TiReAl (I4mm)
functional: DFT (PBEsol)
cell volume per atom: 14.9 A^3/atom

NiCo₂MnO₆ (R3)
functional: r²SCAN+U
D_calc: 6.03 g cm⁻³
signed distance to the hull of all other phases (positive above): 59 meV/atom

NiPo₂Cl (R3̄m)
functional: DFT (r2SCAN)
majority-minus-minority spin polarisation of the current: 0.0 %

CdXe3 (P63/mmc)
functional: hybrid DFT (HSE06)
calculated smallest direct band-gap energy Eg,dir: 4.11 eV

HfSe₂I₂ (C2/m)
functional: r²SCAN+rVV10
magnetization M: 0.00 μB/atom

Cs₂P₂S₆ (Immm)
functional: G₀W₀@r²SCAN (with r²SCAN's spin-orbit coupling added)
calculated G0W0+SOC direct band gap: 3.96 eV
calculated Eg,dir − Eg (G0W0+SOC): 0.00 eV

CsRb₂BiO₄ (Pmn2₁)
functional: r²SCAN+rVV10
magnetization M: 0.00 μB/atom

Cs2AgBAs2 (C2/m)
functional: DFT (r2SCAN)
formation energy: -0.26 eV/atom

NaSH·H₂O (Cc)
functional: DFT (r2SCAN)
magnetization M: 0.00 μB/atom

LiNbOCl₄ (C2)
functional: r²SCAN+D4
D_calc: 2.85 g cm⁻³
signed distance to the hull of all other phases (positive above): 35 meV/atom

KPb₂BiTe (R3m)
functional: r²SCAN+rVV10
cell volume per atom: 36.8 A^3/atom

LuCo(BO₃)₂ (R3̄)
functional: DFT (r2SCAN)
calculated band gap: 2.09 eV

LuNiCu₄ (F4̄3m)
functional: DFT (r2SCAN)
α_sol (flat surface): 35 %
LSPR quality factor −ε′/ε″ (λ = 633 nm): 0.58
reflectance at 633 nm: 67 %
visible light transmittance of a film 10 nm thick: 27 %
reflectance difference between polarizations at 633 nm: 0 points
ratio of the second-largest to the largest principal plasma energy: 1

rutile palladium dioxide
functional: DFT (r2SCAN)
cell volume per atom: 10.7 A^3/atom

Li₆Mg₅In₄Cl₂₀ (C2/m), non-spin-polarized
functional: r²SCAN+rVV10
calculated band gap: 3.63 eV

NaAuTe₂ (C2/m)
functional: r²SCAN+rVV10
D_calc: 6.51 g cm⁻³
signed distance to the hull of all other phases (positive above): 21 meV/atom
E_coh per atom: 2.94 eV/atom
density of states at the Fermi level: 0.15 per eV per atom